Simulation summary

[SG4] tetragonal LiHg2TlS4 (I-42m): hole effective mass mh* harmonically averaged over directions = 0.235 m_e, Hill-averaged shear modulus GH = 13.78 GPa, Young's modulus (Voigt–Reuss–Hill average) = 37.45 GPa, elastic stiffness coefficient c11 = 52.36 GPa, elastic stiffness coefficient c12 = 39.44 GPa
[rev-vdW-DF2] rhombohedral AuCN (R3m): hole effective mass mh* harmonically averaged over directions = 1.453 m_e, elastic stiffness coefficient c11 = 14.65 GPa, elastic stiffness coefficient c12 = 4.59 GPa, elastic stiffness coefficient c13 = 6.83 GPa, elastic stiffness coefficient c33 = 647.8 GPa
[DFT (PBEsol)] rhombohedral Mg2STe (R3m): hole effective mass mh* harmonically averaged over directions = 0.494 m_e
[r²SCAN+rVV10+SOC] monoclinic Sn4H8N2S2 (C2/c): hole effective mass mh* harmonically averaged over directions = 2.442 m_e